Computed values

compound, case, theory, remark, result
a shorted capacitor of wurtzite Al0.86B0.14N (0001) between N-ended MoN(0001) electrodes, "8 cation planes thick, ordered alloy with zigzag chains of the rarer cation, NiAs-type MoN strained to fit the film, abrupt single-domain model, planes counted from the interface that the polarization points away from", r2SCAN+rVV10, not checked against measurements; the electrode is strained by up to 6.4%; an electrode reconstructed, density of states at the Fermi level in cation plane 7 0.00010 per eV per cation; density of states at the Fermi level in cation plane 8 0.00075 per eV per cation
zero-bias junction of FE Hf0.5Zr0.5O2(001) (Pca2_1) with O-terminated IrO2(100) on both sides, "10 cation planes thick, ordered alloy, rutile IrO2 strained to fit the film, abrupt single-domain model, polarization counted from cubic fluorite, planes counted from the interface that the polarization points away from", r2SCAN+rVV10, not checked against measurements; the film became distorted at an interface, density of states at the Fermi level in cation plane 7 1.3e-05 per eV per cation; density of states at the Fermi level in cation plane 8 0.00016 per eV per cation; density of states at the Fermi level in cation plane 9 0.0027 per eV per cation; density of states at the Fermi level in cation plane 10 0.047 per eV per cation
"w-Al0.67Sc0.33N(0001) capacitor (Mo(110) electrodes, shorted, V = 0)", "8 cation planes thick, ordered alloy with zigzag chains of the rarer cation, bcc Mo strained to fit the film, abrupt single-domain model, with Al in place of all the outermost cations at its top interface, polarized toward the top interface, planes counted from the interface that the polarization points away from", r2SCAN+rVV10, not checked against measurements, density of states at the Fermi level in cation plane 7 0.012 per eV per cation; density of states at the Fermi level in cation plane 8 0.026 per eV per cation
zero-bias MIM junction of FE Hf0.5Zr0.5O2(001) (Pca2_1) with Mo(110) on both sides, "8 cation planes thick, ordered alloy, bcc Mo strained to fit the film, abrupt single-domain model, polarization counted from cubic fluorite, with Sc in place of all the outermost cations and 1/2 O removed for each outermost cation at its top interface, polarized toward the top interface, planes counted from the interface that the polarization points away from", r2SCAN+rVV10, not checked against measurements; the film became distorted at an interface, density of states at the Fermi level in cation plane 7 0.011 per eV per cation; density of states at the Fermi level in cation plane 8 0.12 per eV per cation
a shorted capacitor of polar (Pca21) ZrO2 (001) between Hf(0001) electrodes, "8 cation planes thick, hcp Hf strained to fit the film, abrupt single-domain model, polarization counted from cubic fluorite, planes counted from the interface that the polarization points away from", r2SCAN+rVV10, not checked against measurements, density of states at the Fermi level in cation plane 7 0.079 per eV per cation; density of states at the Fermi level in cation plane 8 0.31 per eV per cation
a shorted capacitor of polar (Pca21) Hf0.5Zr0.5O2 (001) between ZrN(001) electrodes, "8 cation planes thick, ordered alloy, rock-salt ZrN strained to fit the film, abrupt single-domain model, polarization counted from cubic fluorite, planes counted from the interface that the polarization points away from", r2SCAN+rVV10, not checked against measurements, density of states at the Fermi level in cation plane 7 0.021 per eV per cation; density of states at the Fermi level in cation plane 8 0.11 per eV per cation
shorted capacitor of wurtzite Al0.67Sc0.33N (0001) between a molybdenum (110) bottom electrode and a tungsten (110) top electrode, "8 cation planes thick, ordered alloy with zigzag chains of the rarer cation, bcc Mo and bcc W strained to fit the film, abrupt single-domain model, polarized toward the top interface, planes counted from the interface that the polarization points away from", r2SCAN+rVV10, not checked against measurements, density of states at the Fermi level in cation plane 7 0.0093 per eV per cation; density of states at the Fermi level in cation plane 8 0.041 per eV per cation
zero-bias junction of FE Hf0.5Zr0.5O2(001) (Pca2_1) with N-terminated TiN(111) on both sides, "8 cation planes thick, ordered alloy, rock-salt TiN strained to fit the film, abrupt single-domain model, polarization counted from cubic fluorite, with 1/2 O added for each outermost cation at its top interface, polarized away from the top interface, planes counted from the interface that the polarization points away from", r2SCAN+rVV10, not checked against measurements; an electrode reconstructed, density of states at the Fermi level in cation plane 7 0.00042 per eV per cation; density of states at the Fermi level in cation plane 8 0.0045 per eV per cation
zero-bias junction of FE ZrO2(001) (Pca2_1) with Ti-terminated TiN(111) on both sides, "8 cation planes thick, rock-salt TiN strained to fit the film, abrupt single-domain model, polarization counted from cubic fluorite, with 1/2 O added for each outermost cation at its top interface, polarized away from the top interface, planes counted from the interface that the polarization points away from", r2SCAN+rVV10, not checked against measurements, density of states at the Fermi level in cation plane 7 0.15 per eV per cation; density of states at the Fermi level in cation plane 8 0.36 per eV per cation
"MFM capacitor at 0 V (ferroelectric: tetragonal P4mm PbZr0.5Ti0.5O3 (001), both electrodes: V (001))", "17 cation planes thick, ending in PbO, ordered alloy, bcc V strained to fit the film, single domain, planes counted from the interface that the polarization points away from", r2SCAN+rVV10, not checked against measurements; the electrode is strained by up to 5.3%; an interface reacted, density of states at the Fermi level in cation plane 7 4.2e-06 per eV per cation; density of states at the Fermi level in cation plane 8 2.2e-06 per eV per cation; density of states at the Fermi level in cation plane 9 5.2e-06 per eV per cation; density of states at the Fermi level in cation plane 10 2.2e-06 per eV per cation; density of states at the Fermi level in cation plane 11 5e-05 per eV per cation; density of states at the Fermi level in cation plane 12 4e-05 per eV per cation